When Ni4GeSi3 (space group R3) (+1% biaxial strain in the (0001) plane, other dimensions held) is calculated with GGA-PBE, the D(E) averaged from about 0.2 eV below to about 0.2 eV above E<sub>F</sub> is 0.370 states/eV per atom, the strain energy per atom is 2.490 meV atom⁻¹ and the half-trace of the in-plane stress tensor (compression negative) is 3.514 GPa.